DFT results

Crystal, Symmetry, Case, Theory, Remark, Result
MgCuP(001) surface, P4/nmm, 18.3 Å film, mTASK, -, ionization potential 2.21 eV
IrGeSe(001) surface, P2_1, 14.2 Å film, HSE12s, doubtful: it includes the strain energy of another functional's geometry, surface energy 1.06 J/m2
SrTe2, I4/mcm, "(100) surface, 3.5 Å film", WC, -, electron affinity 3.73 eV
V4N2PAs(11-20) surface, P-6m2, 7.5 Å film, optB88-vdW, -, work function 4.84 eV
Cd2ZnSe3, Imm2, "(010) surface, 6.3 Å film", PBEsol, -, surface energy 0.39 J/m2
PdAsO4(110) surface, I4_1md, 9.2 Å film, r2SCAN, -, surface energy 0.35 J/m2
Ga2BP3, Cm, -, PBEsol, -, hole mass (harmonic mean over directions) 0.258 m_e; shear modulus (Hill average) 70.17 GPa; Young's modulus (Hill average) 171.5 GPa; Poisson's ratio (Hill average) 0.222; Vickers hardness (empirical estimate) 10.60 GPa
ScInN2, Pmma, -, MACE-MPA-0 (machine-learned potential), -, volume 12.2 Å³/atom